Calculated properties

## NiPd2Zn5 (space group I4/mmm)
r2SCAN results
reflectance at a wavelength of 450 nm: 52 %
reflectance at a wavelength of 550 nm: 56 %
reflectance at a wavelength of 633 nm: 59 %
reflectance at a wavelength of 650 nm: 62 %

## Ca3Cu2Zn3 (space group Cmcm)
r2SCAN results
reflectance at a wavelength of 450 nm: 64 %
reflectance at a wavelength of 550 nm: 70 %
reflectance at a wavelength of 633 nm: 70 %
reflectance at a wavelength of 650 nm: 70 %

## Ba4PtCu3 (space group Pmm2)
r2SCAN results
reflectance at a wavelength of 450 nm: 41 %
reflectance at a wavelength of 550 nm: 45 %
reflectance at a wavelength of 633 nm: 49 %
reflectance at a wavelength of 650 nm: 50 %

## ordered ScMg0.5Zn0.5Pt2 (space group R-3m)
r2SCAN results
reflectance at a wavelength of 450 nm: 33 %
reflectance at a wavelength of 550 nm: 57 %
reflectance at a wavelength of 633 nm: 77 %
reflectance at a wavelength of 650 nm: 79 %

## ordered Hg0.75Cd0.25Te (space group P-43m)
r2SCAN+rVV10 results
reflectance at a wavelength of 450 nm: 31 %
reflectance at a wavelength of 550 nm: 38 %
reflectance at a wavelength of 633 nm: 41 %
reflectance at a wavelength of 650 nm: 40 %

## Sc6RhGa5 (space group Cmmm)
r2SCAN results
reflectance at a wavelength of 450 nm: 50 %
reflectance at a wavelength of 550 nm: 54 %
reflectance at a wavelength of 633 nm: 54 %
reflectance at a wavelength of 650 nm: 54 %

## YB (space group R-3m)
r2SCAN+rVV10 results
reflectance at a wavelength of 450 nm: 29 %
reflectance at a wavelength of 550 nm: 40 %
reflectance at a wavelength of 633 nm: 48 %
reflectance at a wavelength of 650 nm: 49 %

## SmRh (space group Pm-3m)
r2SCAN results
reflectance at a wavelength of 450 nm: 40 %
reflectance at a wavelength of 550 nm: 42 %
reflectance at a wavelength of 633 nm: 51 %
reflectance at a wavelength of 650 nm: 52 %

## Y3Rh3Ga8 (space group Immm)
r2SCAN results
reflectance at a wavelength of 450 nm: 52 %
reflectance at a wavelength of 550 nm: 51 %
reflectance at a wavelength of 633 nm: 53 %
reflectance at a wavelength of 650 nm: 53 %

## Sc2RuAuC (space group P4/mmm)
r2SCAN results
reflectance at a wavelength of 450 nm: 42 %
reflectance at a wavelength of 550 nm: 45 %
reflectance at a wavelength of 633 nm: 52 %
reflectance at a wavelength of 650 nm: 53 %

## CaNi2Al9 (space group I41/amd)
r2SCAN results
reflectance at a wavelength of 450 nm: 63 %
reflectance at a wavelength of 550 nm: 67 %
reflectance at a wavelength of 633 nm: 68 %
reflectance at a wavelength of 650 nm: 69 %

## Y2MgNi3Ge4 (space group P-4m2)
r2SCAN results
reflectance at a wavelength of 450 nm: 44 %
reflectance at a wavelength of 550 nm: 45 %
reflectance at a wavelength of 633 nm: 47 %
reflectance at a wavelength of 650 nm: 48 %

## Sr3Rh2Pd2As4 (space group P-3m1)
r2SCAN results
reflectance at a wavelength of 450 nm: 42 %
reflectance at a wavelength of 550 nm: 51 %
reflectance at a wavelength of 633 nm: 46 %
reflectance at a wavelength of 650 nm: 44 %

## HfZrNiIr (space group F-43m)
r2SCAN results
reflectance at a wavelength of 450 nm: 40 %
reflectance at a wavelength of 550 nm: 36 %
reflectance at a wavelength of 633 nm: 45 %
reflectance at a wavelength of 650 nm: 50 %

## Sr2IrZn6 (space group P-3m1)
r2SCAN results
reflectance at a wavelength of 450 nm: 59 %
reflectance at a wavelength of 550 nm: 61 %
reflectance at a wavelength of 633 nm: 60 %
reflectance at a wavelength of 650 nm: 61 %

## K2Ag2TeSe4 (space group C2/m)
r2SCAN+rVV10 results
reflectance at a wavelength of 450 nm: 46 %
reflectance at a wavelength of 550 nm: 45 %
reflectance at a wavelength of 633 nm: 42 %
reflectance at a wavelength of 650 nm: 41 %